DFT results

1. ferroelectric LiTaO3 [R3c], temperature: 300: hybrid DFT (HSE06) c-axis lattice thermal conductivity at room temperature from the Boltzmann transport equation with HSE06 7.26 W/(m K) [expt.: thermal conductivity 4.2 W/(m K) (single crystal)]
2. Al2MoO6 [#136]: a fit to the RPA's screening (on r2SCAN's bands) range-separation parameter 1.42 Å⁻¹